First-principles data

With PBE0-D3(BJ)//ωB97X-D3(BJ), we obtain for an intermediate of the gas-phase ligand exchange Hf(N(CH3)2)4 + BCl3 → Hf(N(CH3)2)3Cl + BCl2N(CH3)2 (singlet, with both the old and the new bonds) (remark: not checked against measurements) a H_rel (298 K, separated reactants as zero) of -192.1 kJ/mol.

Calculations on the post-reaction complex of the ligand exchange WOF4 + Ga(CH3)3 → WO(CH3)F3 + Ga(CH3)2F in the gas phase (spin singlet) with ωB97X-V yield a scissile W–F bond distance of 2.19 Å, a W-F MBO (bond broken on reaction) of 0.35, a scissile Ga–C bond distance of 3.60 Å, a Ga-C MBO (bond broken on reaction) of 0.00, a r(W–C) for the bond made in the reaction of 2.13 Å and a Mayer bond order of the W–C bond formed in the reaction of 1.09.

Calculations on interstitial hydrogen in amorphous indium silicon oxide (In:Si = 14:1) (number of atoms: 152, sample index: 6) with DD-PBE0 + transition-state theory with r²SCAN prefactors (remark: a learned potential made the glass; the activation energy is too high, to judge by measurements on In-Ga-Zn oxides) yield an Arrhenius Ea of defect diffusivity D, charge +1, 100–400 °C of 1.30 eV and a base-10 logarithm of the diffusivity prefactor D0 in cm²/s in the +1 charge state, 100–400 °C of -1.3.

With r²SCAN+rVV10, we obtain for a gain peak (mostly the umbrella of CH3 bonded to Si) in the infrared difference spectrum (after less before, reacting groups only, field normal to the surface, 20 cm-1 line width) of the step SiMe3(NMe2) → SiMe3* + NMe2* on pristine Ge(100) in the p(2×2) asymmetric-dimer structure (cell area 1.3 nm²) (remark: the product may have lower forms) a harmonic normal-mode frequency of 1248 cm-1.

Calculations on an In atom (bonded to 6 O; to 5 O without the defect; 3.00 Å from the defect) at an O vacancy (charge +2; the missing O was bonded to 3 In; nearest metals In at 2.3 Å, In at 2.5 Å, In at 2.8 Å, In at 3.0 Å and In at 3.1 Å) in amorphous 4:1:1 indium-gallium-zinc oxide with DFT (r2SCAN) (remark: not checked against measurements; a learned potential made the glass; without the cell's charged background, about 0.2 eV higher per unit of positive charge; with the core hole its sign may differ) yield an In 1s BE shift (initial state only) vs. mean In BE of the defect-free film of 0.32 eV and an initial-state ΔBE(In 1s) vs. the same atom without the defect of 0.26 eV.

With LDA on r²SCAN+rVV10 geometries, we obtain for an MFM capacitor at V = 0 (film: Pca21 Hf0.5Zr0.5O2 (001), both electrodes: W (110)) (8 cation planes thick, ordered alloy, bcc W strained to the oxide's in-plane lattice, abrupt single-domain model, P relative to fluorite (cubic), top W electrode with its interface plane replaced by Mo) (remark: not checked against measurements) a ΔΦBn (mean of top and bottom interfaces, up minus down polarization) of -0.23 eV and an areal energy difference ΔE/A (polarised up minus polarised down) of 0.13 J m⁻².

With r²SCAN+rVV10, we obtain for the band of the Hf-N stretch of N bonded to two C and Hf (mixed with the rock of CH3 bonded to N; symmetric N-C stretch of CH3 bonded to N; one mode per cell) at the reacting site after the step O-H* + HfCp(NMe2)3 → O-Hf(NMe2)3* + CpH on low-cristobalite SiO2(101) (single-silanol coverage: 4.9 nm⁻²) (cell area 1.6 nm²) (remark: such values missed their lab check in r2SCAN+rVV10; the product may have lower forms) a harmonic normal-mode frequency of 540 cm-1 and a vibrational wavenumber in the harmonic approximation with hydrogen exchanged for deuterium of 477 cm-1.

Calculations on the transition state of the gas-phase protolysis GeCl4 + CH3CH2OH → GeCl3OCH2CH3 + HCl (singlet path) with ωB97X-D3(BJ) yield a r(Ge–Cl) for the bond being broken of 2.74 Å, a Mayer bond index of the breaking Ge···Cl bond of 0.41, a r(H–O) for the bond being broken of 1.14 Å, a Mayer bond index of the breaking H···O bond of 0.52, a distance between the Ge and O atoms of the bond being made of 1.85 Å and a Mayer's bond order for the nascent germanium-oxygen bond of 0.76.

Calculations on the surface reaction TaF5(a) → TaF4(a) + F(a) on the Al termination of Al3Ta(110) in the presence of 17.2 preadsorbed Al atoms per nm² (surface cell area 1.4 nm²) with r²SCAN+rVV10//rev-vdW-DF2 (remark: the same calculation in rev-vdW-DF2 missed its lab check on clean surfaces' barriers) yield an Ea from the adsorbed reactant of 0.32 eV, a transition-state energy relative to the gas-phase reactant of -0.79 eV and a change in apparent activation energy relative to the clean surface, both measured from the gas phase of 1.64 eV.

Calculations on an O atom (bonded to 2 In, 1 Ga and 1 Zn at 1.98 to 2.27 Å) in amorphous 2:1:2 indium-gallium-zinc oxide (sample 7, generated by quenching, no defect introduced) with r²SCAN with semicore states (remark: such values missed their lab check; a learned potential made the glass) yield a C_Q(¹⁷O) of -2.19 MHz.

Calculations on F diffusion along the Σ5 (310)[001] symmetric tilt grain boundary in bcc W with DFT (PBEsol) (remark: the same calculation in r2SCAN missed its lab check) yield a [001] diffusion activation energy, migration plus any defect formation of 0.61 eV, a [1-30] diffusion activation energy, migration plus any defect formation of 1.39 eV, a minimum activation energy over directions, referenced to bulk diffusion of -0.43 eV and a minimum Qgb plus segregation energy, relative to lattice diffusion of -3.20 eV.

With ωB97M-V with measured sublimation enthalpies, we obtain for the reaction Ru(CH2CHCHCH2)(CO)3(g) + 3/8 (CH3)3CNH2(g) → Ru(s) + 11/8 CH2CHCHCH2(g) + 3/8 CH3CCH(g) + 3/2 CO2(g) + 3/8 HCN(g) (remark: this method missed its lab check) a ΔH_rxn(298 K) of 0.84 eV.

Calculations on the P primary knock-on atom (PKA) in GaP in F-43m (PKA coordinated by 4 Ga, 144-atom supercell, 0 K, recoil direction [-0.2 -1 -0.57], 29° from the direction to a bonded neighbor, impact parameter 1.1 Å with the Ga atom 2.1 Å ahead, single trajectory, PKA energy 20.6 eV) with PBEsol on r²SCAN geometries (remark: not checked against measurements) yield a stored energy E_stored of the displacement damage after structural relaxation of 3.72 eV.

Calculations on the etch step XeF2(g) → 2 F (each on 1 In) + Xe (near the surface, with no covalent bond to it) (XeF2 breaking its Xe-F bond) on InP(110) at zero adsorbate coverage (1.47 nm² surface cell) with rev-vdW-DF2//r²SCAN+rVV10 (remark: not checked against measurements) yield an adsorption energy of the unreacted molecule (negative = exothermic) of -0.59 eV and an energy of reaction, separated reactants to product of -3.28 eV.

With DFT (r2SCAN), we obtain for the lanthanum-phosphorus pair (La_Zr–P_Si) in ZrSiO4 in I4_1/amd (charge 0, C2v symmetry, atom: the defect's P, with 4 O as neighbours) an ωE (stiffest axis, all other atoms clamped) of 802 cm-1, a middle principal Einstein frequency of the atom with the rest of the lattice held fixed of 748 cm-1 and an Einstein-oscillator wavenumber ν̃_E for one atom vibrating along its axis of smallest force constant in an otherwise rigid lattice of 699 cm-1.

Calculations on an ordered monolayer of the thiol C10H5F17S (R-SH → RS* + ½ H2, R = 1H,1H,2H,2H-perfluorodecyl) on bare (111)-oriented palladium surface with r²SCAN+rVV10 on rev-vdW-DF2 geometries (remark: not checked against measurements; r2SCAN+rVV10's magnetism here may be an artefact; a small difference, which magnifies errors) yield a reaction energy ΔEr per molecule inserted into the monolayer (from 2.54 to 3.05 molecules/nm², negative if downhill) of -2.5 eV and a reaction energy ΔEr per molecule inserted into the monolayer (from 3.05 to 3.81 molecules/nm², negative if downhill) of -2.0 eV.

Calculations on the beryllium-beryllium pair (Be_Ga–Be_Ga) in wurtzite GaN (charge -1, spin 1/2, about Cs symmetry, nucleus: N with 1 Be at 1.83 Å and 3 Ga at 1.93 Å, 2.76 Å from the atom with the most spin) with PBEsol on HSE06 geometries yield an isotropic ¹⁴N hfcc of 12.2 MHz, a ¹⁴N dipolar HFCC A_dip (A∥ = A_iso + 2A_dip) of 4.26 MHz, a CQ(¹⁴N) of -0.56 MHz and a Voronoi atomic spin population ρ of 0.084 electrons.

Calculations on CH3N(CH3)CH2CH surface species on a NiAl(100) slab with aluminum termination with RPBE//rev-vdW-DF2 (remark: the same calculation in rev-vdW-DF2 missed its lab check) yield a ΔEf (vs. CH4(g), NH3(g), H2(g)) of 3.91 eV.

With hybrid DFT (HSE06), we obtain for an antimony-on-boron substitution in cubic BAs in F-43m (M_tot = 0 μ_B at q = +2, M_tot = 1 μ_B at q = +1) (remark: such barriers missed their lab check, and real ones can be far lower) a nonradiative electron capture barrier in the Marcus approximation, charge state +2 before capture of 1.61 eV and a classical barrier for hole capture at charge state +1 (configuration-coordinate diagram) of 2.26 eV.

With TASK on r²SCAN geometries, we obtain for P-4m2 Si3Ge with 7.5×10²⁰ Tl atoms/cm³ occupying 6.25% of the Ge positions (chemically ordered alloy, periodic neutral impurities, r2SCAN lattice of the undoped host, spin-orbit coupling neglected) (remark: not checked against measurements) an energy of the VBM above the Fermi level for the undoped host at the same hole concentration, assuming rigid bands of 0.318 eV and a density of states at EF with the host bands unperturbed and EF shifted to give the same hole concentration of 4e+21 per eV per cm³.

Calculations on a manganese-on-lithium substitution in ferroelectric NbLiO3 in R3c with r²SCAN with HSE06 band edges (remark: such peaks were too low in GaN; this method missed its lab check on levels) yield a photoluminescence peak energy for radiative recombination of a valence-band hole with the defect in charge state +2 of 1.47 eV.

With hybrid DFT (HSE06), we obtain for Mn on W's site beside O on Se's site in free-standing monolayer 2H-WSe2 (remark: such sites, shapes and spins missed their lab check) a d(Mn–O) to the nearest neighbour at q = +1 of 2.00 Å, a Bader charge of Mn for the defect in charge state +1 of 1.09 e, a d(O–Mn) to the nearest neighbour at q = +1 of 2.00 Å, a Bader charge of O for the defect in charge state +1 of -1.15 e, a d(Mn–O) to the nearest neighbour at q = 0 of 2.33 Å and a Bader charge of Mn for the defect in charge state 0 of 1.10 e.

Calculations on a chromium-on-zirconium substitution in monoclinic ZrO2 in P2_1/c (charge +2, atom: O with 1 Cr at 1.67 Å and 2 Zr at 2.40 to 2.47 Å, 1.7 Å from the defect) with DFT (r2SCAN) (remark: metastable, as the same atoms form a lower defect; the ground state's spin is unsure) yield a QTAIM atomic charge of O in the ground state of -0.91 e and a defect-induced change in the Bader charge on oxygen of 0.39 e.

Calculations on antipolar o-Hf0.5Zr0.5O2 (Pbca) with 3.12% Zn cation substitution compensated by 1.56% vacancies on the O sublattice (film constrained in plane to the (001) net of the polar phase, biaxially strained by 0%, own lowest-energy orientation, alloy modeled by one Zr16Hf15ZnO63 SQS) with HSE06 on r²SCAN+rVV10 geometries (remark: not checked against measurements) yield an energy difference from the polar Pca2_1 film, E − E_film(Pca2_1) of -5.4 meV per formula unit.

With RPBE on r²SCAN geometries, we obtain for magnesium interstitial migration in RhSi in Pnma (lattice parameters b < a < c) (remark: not checked against measurements) an Em along [010] of 0.65 eV, an activation energy for migration within the (100) plane of 0.92 eV, an activation energy for migration in three dimensions of 1.49 eV, a highest saddle-point energy along the Mg diffusion path relative to bulk Mg of 3.36 eV, an E_int − E_min, with E_int for the true interstitial and E_min for the lowest-energy form, on a host site of 0.08 eV and a direct interstitial hopping barrier (no intermediate substitutional configuration) of 0.83 eV.

With BEEF-vdW on rescaled rev-vdW-DF2 geometries, we obtain for N migration (inward) at tetragonal WSi2(112) (Si termination) (initial state: most stable surface site, final state: most stable subsurface site down to 2.15 Å, moving atom: the most weakly adsorbed of 4 N per cell (4.8 nm⁻²), others remain adsorbed) (remark: not checked against measurements; the saddle leads to a state with a displaced host atom) an overall activation barrier Ea (not ZPE-corrected) of 1.94 eV.

Calculations on an O vacancy in the interfacial region between HfO2 and the Ga-terminated GaAs(001) substrate (0.4 Å into the amorphous HfO2 from interface 2, the lower cation-terminated (001) face of GaAs against HfO2, at a site bonded to 2 Ga + 1 Hf) with TASK (remark: one site in one model; one charge is only metastable; the same calculation in HSE06 missed its lab check) yield an E(+1/0) − EV, with EV of GaAs of -0.42 eV, an E(0/-1) − EV, with EV of GaAs of 1.84 eV, an E(0/-2) − EV, with EV of GaAs of 1.78 eV and an E(-1/-2) − EV, with EV of GaAs of 1.73 eV.

Calculations on an O atom (bonded to 2 Si at 1.62 to 1.63 Å with an angle of 146°; 2.3 Å from the defect's centre; 4.5 Å into the amorphous SiO2 from the interface) at an O vacancy (charge 0; 5.6 Å into the amorphous SiO2 from the interface) in a stack of SiO2/Si(001) (model 3) with PBEsol ΔSCF on HSE06 geometries (remark: atoms' shifts narrowly missed their lab check; one small model of the interface) yield a change in the same atom's O 1s binding energy on introducing the defect of -0.09 eV, an initial-state contribution to the O 1s core-level shift relative to the same atom without the defect of 0.16 eV and an O 1s chemical shift due to final-state effects, relative to the same atom in the defect-free system of -0.25 eV.

Calculations on the reaction H(g) + SiH3* → SiH2* + H2(g) (abstraction by a radical) at a surface C atom on diamond (111) (H-terminated apart from the reacting site) (H adsorbed on a neighbouring C atom, 0.88 nm² slab cell) with r²SCAN+rVV10 (remark: not checked against measurements) yield a precursor-state adsorption energy before reaction (negative = bound) of -0.11 eV, an energy change on going from the separated reactants to the separated products of -0.81 eV, an E_rxn with the gaseous product still adsorbed, relative to the separated reactants of -0.86 eV and an E_des of the gaseous product of 0.04 eV.

With harmonic transition-state theory on optB88-vdW//rev-vdW-DF2, we obtain for scission of surface-bound Hf(NH)Cl into surface-bound HfCl and NH on the Hf/N termination of HfN(100) (remark: the same calculation in rev-vdW-DF2 missed its lab check on barriers) a 200 °C forward rate constant, log10(k/s⁻¹) of -14.5, a 300 °C forward rate constant, log10(k/s⁻¹) of -9.8, a 400 °C forward rate constant, log10(k/s⁻¹) of -6.5 and a lg(k_rev/s⁻¹) at 300 °C, site-normalised, unit coverages of 10.1.

With DD-RSH-CAM, we obtain for the silver interstitial in ZrHfO4 in P2_1 (chemically ordered alloy) (remark: the guest may have taken a host atom's site; this charge state isn't settled) an Ag–O nearest-neighbour bond length for charge -3 of 2.32 Å.

With LC-ωPBE-D3(BJ)/SMD//B3LYP-D4, we obtain for the aqueous cleavage of the Si-C bond of SiF3-CH2SiH3 (a cluster model of SiC or SiCO) by F⁻ with NH4⁺ (3 further explicit waters, etchant at 1 mol/L, its parts already together, associative path) (remark: this method missed its lab check) a Gibbs free energy barrier at 25 °C (largest rise from the reactants or any preceding minimum, including off-path minima) of 119.4 kJ/mol and a log10 k (Eyring, per bond, k in s⁻¹, 25 °C, 1 M preassociated etchant) of -8.1.